Simulation summary

We ran r2SCAN+rVV10 on one molecule of Cl2 on freestanding holey graphene with one carbon hexagon removed and the 6 C atoms bordering the hole exchanged for O (permeation TS) (remark: within the noise) and found that its adsorbate harmonic frequency with the sheet frozen (4th highest mode) is 49 cm-1, its harmonic wavenumber of the guest with the sheet held still (5th highest mode, negative if imaginary) is -28 cm-1 and its imaginary wavenumber along the reaction path (frozen sheet) is 70 cm-1. We ran r2SCAN+rVV10 on one H2S molecule on free-standing monolayer h-BN with a triangular nine-atom hole (six B and three N) whose 9 rim atoms each carry one H (permeation TS) and found that its frozen-sheet ν̃_harm of the highest guest mode is 2684 cm-1, its 2nd highest harmonic vibrational frequency of the guest (sheet fixed) is 2680 cm-1, its fixed-sheet ν̃_harm of the 3rd highest guest mode is 1189 cm-1, its adsorbate harmonic frequency with the sheet frozen (4th highest mode) is 348 cm-1, its adsorbate harmonic frequency with the sheet frozen (5th highest mode) is 305 cm-1 and its adsorbate harmonic frequency with the sheet frozen (6th highest mode) is 151 cm-1. When one H2 molecule on free-standing pristine hexagonal bilayer SiO2 (at the transition state for passing through) is calculated with r2SCAN+rVV10, the frozen-sheet ν̃_harm of the highest guest mode is 4482 cm-1, the 2nd highest harmonic vibrational frequency of the guest (sheet fixed) is 518 cm-1, the fixed-sheet ν̃_harm of the 3rd highest guest mode is 517 cm-1 and the imaginary wavenumber along the reaction path (frozen sheet) is 295 cm-1.